Calculated properties

## H-transfer step from adsorbed CH3CNHCH to the Ru(0001) surface, CH3CNHCH* → CH3CNHC* + H*
harmonic transition-state theory on RPBE//rev-vdW-DF2 results
log10(k1/s⁻¹), forward step, T = 200 °C: 7.4
log10(k1/s⁻¹), forward step, T = 300 °C: 8.4
log10(k1/s⁻¹), forward step, T = 400 °C: 9.1
log10 of the backward rate constant in site⁻¹ s⁻¹ at 300 °C and unit coverages: 7.2

## reaction RhCp(CO)2* + O* → Rh(cyclo[CCHCHCHCH])(CO)2* + OH* on Rh(111) precovered with 5.1 O per nm², surface cell area 1.57 nm²
harmonic transition-state theory on r²SCAN+rVV10//rev-vdW-DF2 results
remark: the same calculation in rev-vdW-DF2 missed its lab check on clean surfaces' barriers; the slab's lower magnetic state isn't used; may be too fast, as any rise to the separated fragments isn't counted
log10(kf/s⁻¹) at 200 °C, per site at unit coverages: -3.3
log10(kf/s⁻¹) at 300 °C, per site at unit coverages: -0.5
log10(kf/s⁻¹) at 400 °C, per site at unit coverages: 1.5

## RhCl(CO)* → RhCl* + CO* on Si-terminated RhSi(011) (MnP type, lattice parameters b < a < c)
harmonic transition-state theory on rev-vdW-DF2 results
remark: this method missed its lab check on barriers; the barrier may be far too high, as the path may not begin at the reactant's lowest pose
log10(k1/s⁻¹), forward step, T = 200 °C: 2.4
log10(k1/s⁻¹), forward step, T = 300 °C: 4.2
log10(k1/s⁻¹), forward step, T = 400 °C: 5.5
log10 of the backward rate constant in site⁻¹ s⁻¹ at 300 °C and unit coverages: 9.7

## reaction Ti(CH3CH(CH3)O)* → Ti(CH3C(CH3)O)* + H* on Si-terminated C49-TiSi2(021) (axes a < c < b)
harmonic transition-state theory on rev-vdW-DF2 results
remark: this method missed its lab check on barriers; the barrier may be too low, as DFT didn't follow the whole path
log10(k1/s⁻¹), forward step, T = 200 °C: 4.4
log10(k1/s⁻¹), forward step, T = 300 °C: 5.9
log10(k1/s⁻¹), forward step, T = 400 °C: 6.9
log10 of the backward rate constant in site⁻¹ s⁻¹ at 300 °C and unit coverages: 8.0

## the reaction Co(CH3CH(CH2)NC(CH3)NCH(CH3)CH3)* → Co* + CH3CH(CH2)NC(CH3)NCH(CH3)CH3* on Co/Si-terminated CoSi(100)
harmonic transition-state theory on optB88-vdW//rev-vdW-DF2 results
remark: the same calculation in rev-vdW-DF2 missed its lab check on barriers; DFT didn't follow the whole path
log10(k1/s⁻¹), forward step, T = 200 °C: 1.7
log10(k1/s⁻¹), forward step, T = 300 °C: 3.5
log10(k1/s⁻¹), forward step, T = 400 °C: 4.9
log10 of the backward rate constant in site⁻¹ s⁻¹ at 300 °C and unit coverages: 6.4

## F atom transfer from adsorbed SiF3CH3 to the Si-terminated NbSi2(10-12) surface, leaving SiF2CH3*
harmonic transition-state theory on r²SCAN+rVV10//rev-vdW-DF2 results
remark: the same calculation in rev-vdW-DF2 missed its lab check on barriers
log10(k1/s⁻¹), forward step, T = 200 °C: 3.0
log10(k1/s⁻¹), forward step, T = 300 °C: 4.5
log10(k1/s⁻¹), forward step, T = 400 °C: 5.6
log10 of the backward rate constant in site⁻¹ s⁻¹ at 300 °C and unit coverages: 3.8
log10 of the reaction probability per incident gas molecule at 300 °C: -8.3

## the reaction SiI* + H* → HI* + Si* on Si-terminated TaSi2(10-12)
harmonic transition-state theory on optB88-vdW//rev-vdW-DF2 results
remark: the same calculation in rev-vdW-DF2 missed its lab check on barriers; the saddle is mainly another motion than the bond's breaking
log10(kf/s⁻¹) at 200 °C, per site at unit coverages: -4.4
log10(kf/s⁻¹) at 300 °C, per site at unit coverages: -1.1
log10(kf/s⁻¹) at 400 °C, per site at unit coverages: 1.3
log10 of the backward rate constant in site⁻¹ s⁻¹ at 300 °C and unit coverages: 8.9

## elementary step MoO2Br2* + H* → MoO2Br* + HBr* on Mo(111)
harmonic transition-state theory on optB88-vdW//rev-vdW-DF2 results
remark: the same calculation in rev-vdW-DF2 missed its lab check on barriers; probably too high; no saddle, and the path may rise further
log10(kf/s⁻¹) at 200 °C, per site at unit coverages: -9.5
log10(kf/s⁻¹) at 300 °C, per site at unit coverages: -5.2
log10(kf/s⁻¹) at 400 °C, per site at unit coverages: -2.2
log10 of the backward rate constant in site⁻¹ s⁻¹ at 300 °C and unit coverages: 10.5